{"compound": "reaction Ru(PhEt)* → Ru(cyclo[C(CH2CH2)CHCHCHCHCH])* + H* on Ru(10-15) precovered with 13.3 O per nm²", "system": "1.35 nm² cell, PhEt: ethylbenzene", "method": "r2SCAN+rVV10//rev-vdW-DF2", "remark": "the same calculation in rev-vdW-DF2 missed its lab check on clean surfaces' barriers; the layer rearranges into a higher form than its reference, and a lower one may exist; the surface itself rearranges; the search may have missed a lower arrangement of the layer", "reverse activation energy relative to the separately adsorbed products [eV]": 0.74}
{"compound": "oxidative addition reaction RuH2(PF3)3 + CH3CH2I → RuH2(C2H5)I(PF3)3 in the gas phase", "method": "PW6B95-D3(BJ)//ωB97X-D3(BJ)", "remark": "the same calculation in ωB97M-V missed its lab check on transition metals' reaction enthalpies; a species has a lower, rearranged form", "ΔrH(298 K) [kJ mol⁻¹]": -47.3}
{"compound": "the gas-phase protolysis MoCp2Cl2 + HI → MoCp2ClI + HCl", "method": "transition-state theory with Eckart tunneling on r2SCAN-D4//ωB97X-D3(BJ)", "remark": "the same calculation in ωB97M-V missed its lab check on rates; spin-contaminated", "decadic logarithm of the reaction rate constant in cm³ per molecule per second at 100 °C in the high-pressure limit": -21.7, "decadic logarithm of the reaction rate constant in cm³ per molecule per second at 200 °C in the high-pressure limit": -20.0, "decadic logarithm of the reaction rate constant in cm³ per molecule per second at 300 °C in the high-pressure limit": -18.9, "decadic logarithm of the reaction rate constant in cm³ per molecule per second at 400 °C in the high-pressure limit": -18.2}
{"compound": "amorphous indium gallium zinc oxide with an atomic ratio of In:Ga:Zn = 3:2:1", "system": "O atom (bonded to 2 In and 1 Ga at 1.86 to 2.20 Å), quenched structure 5, no defects", "method": "r2SCAN with semicore states", "remark": "such values missed their lab check; a learned potential made the glass", "C_Q (e²qQ/h) of ¹⁷O [MHz]": 4.36}
{"compound": "vacuum-separated HfO2 (111) slab containing 6 cation planes and constructed from the non-centrosymmetric orthorhombic structure (space group Pca2_1)", "system": "polar axis c, with 1 × (OH⁻ added on the positive face and H⁺ added on the negative face), doped with 2 N for O and 1 O vacancy per 45 Å² cell, dopants in the middle layers", "method": "r2SCAN+rVV10", "remark": "not checked against measurements; the doped film is only metastable; sensitive to the arrangement of H; its sign can depend on which middle layer the dopants took", "change in vacuum-level discontinuity on dopant incorporation (surface with positive polarization charge minus surface with negative polarization charge) [eV]": 0.11}
{"compound": "V_O+H complex in a-InSiO with In:Si = 5:1", "system": "mean over sites, Fermi level at the conduction band minimum, against ½O2 and ½H2", "method": "HISS", "remark": "a learned potential made the glass; not checked against measurements", "E_form, charge state +1 [eV]": 3.54}
{"compound": "MoP", "space_group": "P-6m2", "system": "freestanding (0001) thin film (t = 3.02 nm), 19 atomic layers thick, Mo-terminated top and bottom, top side covered with 5.5 ordered N adatoms per nm²", "method": "r²SCAN", "Fermi-level DOS normalized per conductor atom [states/(eV atom)]": 0.461}
{"compound": "Mo", "space_group": "Im-3m", "system": "ordered alloy with sulfur at a site fraction x = 1/16 on the molybdenum sublattice, P4mm Mo15S cell, zero net charge, [100] tensile loading, transverse and shear stresses relaxed", "method": "r²SCAN", "remark": "the cell distorts with no load, and only one orientation of that was followed", "Cauchy stress at 1% tensile strain [GPa]": 2.98, "Cauchy stress at 2.5% tensile strain [GPa]": 7.18, "Cauchy stress at 5% tensile strain [GPa]": 13.3, "Cauchy stress at 7.5% tensile strain [GPa]": 17.7, "Cauchy stress at 10% tensile strain [GPa]": 20.0, "Cauchy stress at 12.5% tensile strain [GPa]": 20.8}
{"compound": "tetragonal TiSrO3", "space_group": "I4/mcm", "system": "Ag atom occupying a Ti lattice site, charge -2, spin 1/2, about Ci symmetry, nucleus: O with 1 Ti at 1.80 Å, 1 Ag at 2.15 Å and 3 Sr at 2.53 to 2.98 Å, 2.15 Å from the atom with the most spin, mean of 2 alike", "method": "r2SCAN on HSE06 geometries", "remark": "some of the distortion may be the host's own; in a test radical the isotropic part was over 25% off the all-electron value", "¹⁷O A_iso [MHz]": -43.0, "¹⁷O anisotropic HFCC A_aniso (A∥ = A_iso + 2A_aniso) [MHz]": -11.6}
{"compound": "H-terminated Ge(100)-(2×1) (one H per dimer atom)", "system": "N atom (in C8H24N4Ta; bonded to 2 C and Ta; N-C 1.45 Å, N-Ta 1.95 Å) of the adsorbed product of the step Ge-H* + Ta(NMe2)5 → Ge-Ta(NMe2)4* + HNMe2, adsorbed at a surface density of 0.78 × 10¹⁴ per cm²", "method": "r2SCAN ΔSCF on r2SCAN+rVV10 geometries", "remark": "its lab check passed, but had no case like this; the product may have lower forms; less sure, as electrons probably drifted into a level that the hole pulls down", "N 1s core ionization energy (relative to the vacuum level of the surface with no adsorbate, calibrated using one experimental peak) [eV]": 403.63}
{"compound": "hexagonal BN", "system": "B vacancy next to a C atom occupying a N lattice site, at the measured lattice, charge -1, spin 1/2, about C1 symmetry, nucleus: B with 2 N at 1.44 to 1.55 Å and 1 C at 1.69 Å, 1.69 Å from the atom with the most spin", "method": "DD-PBE0 on HSE06 geometries", "remark": "a lower, rearranged state exists", "isotropic ¹¹B hyperfine coupling constant [MHz]": -24.0, "axial part b of the boron-11 hyperfine tensor (where A∥ = a + 2b) [MHz]": 2.28, "CQ(¹¹B) [MHz]": 3.44, "Voronoi atomic spin population ρ [electrons]": 0.047}
{"compound": "amorphous oxide of In and Zn in the atomic ratio 1:1", "system": "H atom (neighbours Zn at 1.61 Å (which has 3 O), Zn at 1.64 Å (3 O); nearest O at 2.50 and 2.71 Å) at interstitial H (charge -1; as H on metal; nearest metals Zn at 1.6 Å, Zn at 1.6 Å, In at 2.9 Å, In at 2.9 Å and In at 3.2 Å)", "method": "LAK on r2SCAN geometries", "remark": "such values missed their lab check, which had only other elements; a learned potential made the glass; usually not the lowest form at this charge; includes a lasting rearrangement of the glass", "²H quadrupole coupling constant C_Q [MHz]": 0.065, "EFG asymmetry parameter η": 0.58}
{"compound": "amorphous oxide of Ga and Zn in the atomic ratio 2:1", "system": "Zn atom (bonded to 4 O; 2.78 Å from the defect) at interstitial H (charge -1; as a hydroxyl; nearest metals Ga at 2.3 Å, Zn at 2.5 Å, Ga at 2.7 Å, Zn at 2.8 Å and Ga at 2.9 Å)", "method": "r²SCAN", "remark": "not checked against measurements; a learned potential made the glass; metals trap two of the electrons; without the cell's charged background, about 0.2 eV higher per unit of positive charge; with the core hole its sign may differ", "Zn 1s BE shift (initial state only) vs. mean Zn BE of the defect-free film [eV]": 0.43, "initial-state contribution to the Zn 1s binding energy shift, referenced to the same atom with no defect present [eV]": 0.26}
{"compound": "amorphous InGaZnO4 with 6.9 OH per nm²", "system": "band of the O-H stretch of weakly hydrogen-bonded OH bonded to Ga (one mode per cell) at the reacting site before the step O-H* + O-AlMe2* → (O)2AlMe* + CH4 (earlier: AlMe3 monomer binds at O-H and loses Me as CH4), 1.2 nm² cell", "method": "r2SCAN+rVV10", "remark": "such values missed their lab check in r2SCAN+rVV10; one small patch, and a learned potential made the glass; noisy force constants", "harmonic vibrational wavenumber ν̃ [1/cm]": 3763, "ν̃_harm with H replaced by ²H [1/cm]": 2739}
{"compound": "ZnSe (F-43m) with P on 3.12% of the Se sites (6.9×10²⁰ cm⁻³)", "system": "periodic array of neutral dopants, at the undoped r2SCAN lattice, no spin-orbit coupling", "method": "TASK on r2SCAN geometries", "remark": "the same calculation in HSE06 missed its lab check", "Burstein–Moss shift of the undoped host at the same hole concentration in the rigid-band approximation [eV]": 0.273, "optical effective mass m*_opt (undoped host, rigid bands, same hole concentration) [m_0]": 0.694, "unscreened plasma energy of the undoped host in the rigid-band approximation at the same hole concentration [eV]": 1.17}
{"compound": "amorphous indium gallium zinc oxide with an atomic ratio of In:Ga:Zn = 1:3:6", "system": "O atom (bonded to 3 Ga at 1.85 to 1.93 Å), quenched structure 7, no defects", "method": "LAK on r2SCAN geometries", "remark": "such values missed their lab check; a learned potential made the glass", "C_Q (e²qQ/h) of ¹⁷O [MHz]": 5.12}
{"compound": "missing O atom with N added, near the boundary of amorphous SiO2 on amorphous InGaZnO4", "system": "at a depth of 3.1 Å in amorphous InGaZnO4 from interface 2", "method": "r²SCAN", "remark": "one site in one model; not checked against measurements", "N binding energy at fixed charge state q = +1 (free-atom reference, positive = bound) [eV]": 3.14, "N binding energy at fixed charge state q = 0 (free-atom reference, positive = bound) [eV]": 3.90, "dissociation energy for release of a free N atom, EF = E_CBM of a-InGaZnO4 [eV]": 4.36}
{"compound": "Ga2O3 in the amorphous state", "system": "O atom (bonded to 3 Ga; 3.80 Å from the defect) at interstitial H (charge -1; as a hydroxyl; nearest metals Ga at 2.4 Å, Ga at 2.5 Å, Ga at 2.7 Å, Ga at 2.9 Å and Ga at 3.2 Å)", "method": "LAK on r2SCAN geometries", "remark": "such values missed their lab check; a learned potential made the glass; metals trap two of the electrons; includes a lasting rearrangement of the glass", "C_Q (e²qQ/h) of ¹⁷O [MHz]": 4.82}
{"compound": "Pt on Si's site with added H near the interface of SiO2 on Si0.75Ge0.25(001) strained to Si", "system": "3.4 Å from interface 1 on the Si0.75Ge0.25 side", "method": "TASK", "remark": "one site in one model; shallow levels aren't counted", "thermodynamically stable charge state for EF at the Si0.75Ge0.25 valence band maximum [e]": 0.00, "thermodynamically stable charge state at EF = E_CBM in Si0.75Ge0.25 [e]": -1}
{"compound": "fcc Rh symmetric tilt Σ5 (210)/[001] GB with Hf solute", "system": "replacing the most tightly squeezed rhodium atom, one solute atom for every 0.81 nm²", "method": "r²SCAN", "remark": "this method missed its lab check", "energy change on moving the solute from a substitutional site in bulk Rh to the segregation site [eV]": -0.16}
{"compound": "aqueous oxidation of the Si-Si bond of Si(OH)3-SiH2PH2 (a cluster model of phosphorus-doped silicon) by H2O2", "system": "with 3 extra water molecules treated explicitly, 1 mol L⁻¹ etchant, oxidation via a multistep mechanism", "method": "ωB97M-V/C-PCM//B3LYP-D4", "remark": "this method missed its lab check; in ωB97M-V/SMD it lies below a neighboring minimum, so is no barrier from that side", "Gibbs energy ΔG of transition state 2 (transfer of hydrogen) relative to the infinitely separated reactants at 25 °C [kJ mol⁻¹]": 63.8}
{"compound": "porous organosilicate glass (SiCOH) with two methyl groups to three Si (modelled as Si27C18O45H54)", "system": "reaction Si-CH3 + HBr → Si-Br + CH4 of one molecule with one Si-CH3 bond, at one 1.84 Å bond picked as typical, with the attacked Si bonded to 3 O and 1 C, and the leaving C to 3 H and 1 Si at angles of 110°, 110° and 112° to the bond", "method": "PBE0-D3(BJ) on r2SCAN+rVV10 geometries", "remark": "not checked against measurements; the glass is a bond-switching model", "ΔE(free molecule + empty glass → pre-reaction complex) [eV]": -0.35}
{"compound": "Ta2O5 in the amorphous state", "system": "reaction Ta-O + HCl → Ta-Cl + H-O of one molecule with one Ta-O bond, one bond selected for low ETS, r = 1.89 Å, CN(attacked Ta) = 5 O, CN(leaving O) = 2 Ta, θ(Ta–O–Ta) = 160°", "method": "PBE0-D3(BJ) on r2SCAN+rVV10 geometries", "remark": "a learned potential made the glass", "theoretical Γ-point band gap of the cell before the molecule is introduced [eV]": 5.48, "theoretical supercell band gap at Γ with the unreacted molecule nearby [eV]": 5.45}
{"compound": "Cl-terminated Si(111) (one Cl per top-layer Si atom)", "system": "O atom (in H2O, which has no bond to the surface; bonded to 2 H) of reacted H2O2 (split into H2O (with no bond to the surface) and O (on Si)), adsorbed at a surface density of 0.87 × 10¹⁴ per cm²", "method": "r2SCAN on r2SCAN+rVV10 geometries", "remark": "other products may be lower", "ground-state partial charge on O from Bader analysis [e]": -1.22, "QTAIM charge of O in the presence of the core hole, including the hole's charge [e]": -0.73, "Bader electron gain ΔN of the adsorbate in response to core ionization (overestimates the transferred charge)": 0.07}